DFT results

Crystal  Symmetry  System  Theory  Remark  Highest phonon wavenumber at q = 0 (without LO–TO splitting) [cm-1]
InGa3Te2Se2  R3m  -1% biaxial strain in the (0001) plane  r2SCAN+D3(BJ)  without LO-TO splitting  294
CuNiSn4  R-3m  -  PET-OMat-S (machine-learned potential)  without LO-TO splitting  146